First-principles data

DFT-r2SCAN gives Ni54Pt28Al18 glass (at.%) (remark: a learned potential made the glass; some cells are partly ordered; this method failed its lab check) a thermal conductivity (electron + phonon) at 100 K of 3.00 W/m·K, a thermal conductivity (electron + phonon) at 150 K of 4.38 W/m·K, a thermal conductivity (electron + phonon) at 200 K of 5.74 W/m·K, a thermal conductivity (electron + phonon) at 250 K of 7.09 W/m·K, a thermal conductivity (electron + phonon) at 400 K of 11.1 W/m·K and a thermal conductivity (electron + phonon) at 500 K of 13.9 W/m·K. DFT-r2SCAN predicts that amorphous W24Si36N40 (at.%) (remark: a learned potential made the glass; the alloy has partly unmixed; this method failed its lab check) has a thermal conductivity (electron + phonon) at 100 K of 0.466 W/m·K, a thermal conductivity (electron + phonon) at 150 K of 0.646 W/m·K, a thermal conductivity (electron + phonon) at 200 K of 0.797 W/m·K, a thermal conductivity (electron + phonon) at 250 K of 0.934 W/m·K, a thermal conductivity (electron + phonon) at 400 K of 1.33 W/m·K and a thermal conductivity (electron + phonon) at 500 K of 1.60 W/m·K. DFT-r2SCAN predicts that W60Zr26Ta14 glass (at.%) (remark: a learned potential made the glass; this method failed its lab check) has a thermal conductivity (electron + phonon) at 600 K of 10.5 W/m·K. DFT-r2SCAN gives amorphous Mo72Ni16Nb12 (remark: a learned potential made the glass; some cells are partly ordered; this method failed its lab check) a thermal conductivity (electron + phonon) at 600 K of 14.3 W/m·K. DFT-r2SCAN gives Zr53Nb22B25 glass (at.%) (remark: a learned potential made the glass; this method failed its lab check) a thermal conductivity (electron + phonon) at 600 K of 9.50 W/m·K. DFT-r2SCAN predicts that Zr66.7Ni33.3 glass (at.%) (remark: a learned potential made the glass; this method failed its lab check) has a thermal conductivity (electron + phonon) at 100 K of 1.96 W/m·K, a thermal conductivity (electron + phonon) at 150 K of 2.75 W/m·K, a thermal conductivity (electron + phonon) at 200 K of 3.52 W/m·K, a thermal conductivity (electron + phonon) at 250 K of 4.28 W/m·K, a thermal conductivity (electron + phonon) at 400 K of 6.57 W/m·K and a thermal conductivity (electron + phonon) at 500 K of 8.13 W/m·K. DFT-r2SCAN gives Ti55Al27Nb18 glass (at.%) (remark: a learned potential made the glass; some cells are partly ordered; this method failed its lab check) a thermal conductivity (electron + phonon) at 100 K of 1.82 W/m·K, a thermal conductivity (electron + phonon) at 150 K of 2.58 W/m·K, a thermal conductivity (electron + phonon) at 200 K of 3.29 W/m·K, a thermal conductivity (electron + phonon) at 250 K of 3.98 W/m·K, a thermal conductivity (electron + phonon) at 400 K of 6.07 W/m·K and a thermal conductivity (electron + phonon) at 500 K of 7.47 W/m·K. DFT-r2SCAN gives W76B24 glass (at.%) (remark: a learned potential made the glass; this method failed its lab check) a thermal conductivity (electron + phonon) at 100 K of 1.99 W/m·K, a thermal conductivity (electron + phonon) at 150 K of 2.82 W/m·K, a thermal conductivity (electron + phonon) at 200 K of 3.63 W/m·K, a thermal conductivity (electron + phonon) at 250 K of 4.41 W/m·K, a thermal conductivity (electron + phonon) at 400 K of 6.78 W/m·K and a thermal conductivity (electron + phonon) at 500 K of 8.37 W/m·K.